Computed values

crystal; symmetry; system; method; remark; result
In2Ga2AlP5; F222; -; HSE; doubtful: it includes the strain energy of another functional's geometry; relative energy vs. Imm2 ordering -2.460 meV/atom
Na4MnN2S; P4/mmm, no. 123; -; MACE-MPA-0 (machine-learned potential); -; average volume per atom 16.9 Å^3/atom
YMoSi; P4/nmm, no. 129; -; RPBE; doubtful: the cell is unstable against strain in DFT; "stiffness matrix element C11 134.2 GPa; stiffness matrix element C12 148.3 GPa; stiffness matrix element C13 61.15 GPa; stiffness matrix element C33 182.3 GPa; stiffness matrix element C44 74.65 GPa"
β-Ge3N4; -; [1-100] axis strained uniaxially by +2.25%; LDA; -; electron effective mass 0.25 m_0